Simulation summary

Calculations on an ordered monolayer of the alcohol C18H38O (R-OH → RO* + ½ H2, R = octadecyl) on bare Cu(111) with optB88-vdW on rev-vdW-DF2 geometries (remark: not checked against measurements; a small difference, which magnifies errors) yield an energy change per molecule added on taking the packing density from 3.64 to 4.55 per nm² (negative if energy is released) of -2.5 eV and an energy change per molecule added on taking the packing density from 4.55 to 5.21 per nm² (negative if energy is released) of -1.4 eV.